DFT results

According to ωB97M-V//ωB97X-D3(BJ), gaseous VH(NHMe)3 (name: hydridotris(methylamido)vanadium) has a V 3d character of the excess-electron orbital in the relaxed anion of 80 %, a N 2p character of the excess-electron orbital in the relaxed anion of 13 % and a root-mean-square radius of the excess electron's orbital at the optimized anion geometry of 1.3 Å.